Calculated properties

HSE06-D3(BJ) on r2SCAN+rVV10 geometries gives one Ne atom on free-standing graphene with a six-atom hole (one ring) whose 6 rim atoms each carry one H (remark: r2SCAN+rVV10 missed its lab check on the few such cases measured; partly strain, at r2SCAN+rVV10's lattice constant) an energy at the top of the permeation barrier, measured from the gas-phase level of 0.88 eV and a translocation barrier measured from the physisorption minimum of 0.92 eV.

RPBE-D3(0) on r2SCAN+rVV10 geometries gives one He atom on free-standing monolayer 1H-WS2 with two S vacancies, one in each face and as close as they can be (remark: r2SCAN+rVV10 missed its lab check on the few such cases measured; bonds of the sheet break open; partly strain, at r2SCAN+rVV10's lattice constant) an energy at the top of the permeation barrier, measured from the gas-phase level of 4.93 eV and a translocation barrier measured from the physisorption minimum of 4.97 eV.

RPBE-D3(0) on r2SCAN+rVV10 geometries predicts that one HF molecule on free-standing graphene with a six-atom hole (one ring) whose 6 rim atoms each carry one H (remark: r2SCAN+rVV10 missed its lab check on the few such cases measured; partly strain, at r2SCAN+rVV10's lattice constant) has an energy at the top of the permeation barrier, measured from the gas-phase level of 0.71 eV and a translocation barrier measured from the physisorption minimum of 0.94 eV.

r2SCAN+rVV10 gives one H2 molecule on free-standing monolayer 1H-WSe2 with two Se vacancies, one in each face and as close as they can be (remark: r2SCAN+rVV10 missed its lab check on the few such cases measured; the gas bonds to the opening on its way, and may stay there; the molecule splits and forms again on the way; the molecule can also react with the sheet) an energy at the top of the permeation barrier, measured from the gas-phase level of 1.06 eV and a translocation barrier measured from the physisorption minimum of 1.14 eV.

RPBE-D3(0) on r2SCAN+rVV10 geometries predicts that one Ne atom on free-standing monolayer 1T-HfS2 with one S vacancy in the upper face (remark: r2SCAN+rVV10 missed its lab check on the few such cases measured; partly strain, at r2SCAN+rVV10's lattice constant) has an energy at the top of the permeation barrier, measured from the gas-phase level of 3.83 eV and a barrier to pass through the sheet from its physisorption well on the upper side of 3.90 eV.

rev-vdW-DF2 on r2SCAN+rVV10 geometries predicts that one He atom on free-standing graphene with a six-atom hole (one ring) whose 6 rim atoms are replaced by N (remark: r2SCAN+rVV10 missed its lab check on the few such cases measured; partly strain, at r2SCAN+rVV10's lattice constant) has an energy at the top of the permeation barrier, measured from the gas-phase level of 0.080 eV and a translocation barrier measured from the physisorption minimum of 0.105 eV.

rev-vdW-DF2 on r2SCAN+rVV10 geometries gives one N2 molecule on free-standing pristine hexagonal bilayer SiO2 (remark: r2SCAN+rVV10 missed its lab check on the few such cases measured; partly strain, at r2SCAN+rVV10's lattice constant) an energy at the top of the permeation barrier, measured from the gas-phase level of 0.80 eV, a translocation barrier measured from the physisorption minimum of 0.90 eV and a ΔE‡ (in-pore well → highest point of the path through) of 0.67 eV.

rev-vdW-DF2 on r2SCAN+rVV10 geometries predicts that a single Ar atom on free-standing nanoporous graphene (one hexagon of six C atoms removed, 6 pore-edge atoms substituted by N) (remark: r2SCAN+rVV10 missed its lab check on the few such cases measured; partly strain, at r2SCAN+rVV10's lattice constant) has an energy at the top of the permeation barrier, measured from the gas-phase level of 0.74 eV and a translocation barrier measured from the physisorption minimum of 0.87 eV.

HSE06-D3(BJ) on r2SCAN+rVV10 geometries predicts that one CO molecule on free-standing monolayer h-BN with a ten-atom hole (two fused rings) whose 8 rim atoms each carry one H (the relaxed defect's two sides differ, and one is called the upper) (remark: r2SCAN+rVV10 missed its lab check on the few such cases measured; partly strain, at r2SCAN+rVV10's lattice constant) has an energy at the top of the permeation barrier, measured from the gas-phase level of 0.281 eV and a barrier to pass through the sheet from its physisorption well on the upper side of 0.43 eV.

HSE06-D3(BJ) on r2SCAN+rVV10 geometries predicts that one H2 molecule on free-standing monolayer 1H-WS2 with one S vacancy in the upper face (remark: r2SCAN+rVV10 missed its lab check on the few such cases measured; one such state, which may not be the lowest) has an energy relative to the free gas (dissociated and chemisorbed) of -0.57 eV.

HSE06-D3(BJ) on r2SCAN+rVV10 geometries gives one Ar atom on free-standing pristine monolayer InSe (remark: r2SCAN+rVV10 missed its lab check on the few such cases measured; partly strain, at r2SCAN+rVV10's lattice constant) an energy at the top of the permeation barrier, measured from the gas-phase level of 4.98 eV, a translocation barrier measured from the physisorption minimum of 5.10 eV and a ΔE‡ (in-pore well → highest point of the path through) of 2.63 eV.

HSE06-D3(BJ) on r2SCAN+rVV10 geometries predicts that one H2 molecule on free-standing monolayer 1H-MoS2 with two S vacancies, one in each face and as close as they can be (remark: r2SCAN+rVV10 missed its lab check on the few such cases measured; the gas bonds to the opening on its way, and may stay there; the molecule splits and forms again on the way; the molecule can also react with the sheet; partly strain, at r2SCAN+rVV10's lattice constant) has an energy at the top of the permeation barrier, measured from the gas-phase level of 0.75 eV and a translocation barrier measured from the physisorption minimum of 0.85 eV.

r2SCAN+rVV10 predicts that one He atom on free-standing monolayer 1T-HfS2 with one S vacancy in the upper face (remark: r2SCAN+rVV10 missed its lab check on the few such cases measured) has an energy at the top of the permeation barrier, measured from the gas-phase level of 2.27 eV, an adsorption energy (in its physisorption well on the upper side, negative if bound) of -0.021 eV and a barrier to pass through the sheet from its physisorption well on the upper side of 2.29 eV.

RPBE-D3(0) on r2SCAN+rVV10 geometries predicts that one Ar atom on free-standing monolayer h-BN with a four-atom hole (one N and its three neighbours) whose 6 rim atoms each carry one H (remark: r2SCAN+rVV10 missed its lab check on the few such cases measured; partly strain, at r2SCAN+rVV10's lattice constant) has an energy at the top of the permeation barrier, measured from the gas-phase level of 1.72 eV and a translocation barrier measured from the physisorption minimum of 1.82 eV.

r2SCAN+rVV10 predicts that one He atom on free-standing monolayer 1H-MoS2 with two neighbouring S vacancies in the upper face (remark: r2SCAN+rVV10 missed its lab check on the few such cases measured) has an energy at the top of the permeation barrier, measured from the gas-phase level of 5.02 eV, an adsorption energy (in its physisorption well on the upper side, negative if bound) of -0.014 eV and a barrier to pass through the sheet from its physisorption well on the upper side of 5.03 eV.

RPBE-D3(0) on r2SCAN+rVV10 geometries gives one Xe atom on free-standing monolayer h-BN with a four-atom hole (one N and its three neighbours) whose 6 rim atoms are replaced by O (remark: r2SCAN+rVV10 missed its lab check on the few such cases measured; partly strain, at r2SCAN+rVV10's lattice constant) an energy at the top of the permeation barrier, measured from the gas-phase level of 3.35 eV and a translocation barrier measured from the physisorption minimum of 3.50 eV.